Computed values

DFT (PBE) predicts that Ag₂NiSn (space group No. 6) (ε_biax = +3.6% in the (001) plane) has an atomic volume of 18 Å^3/atom.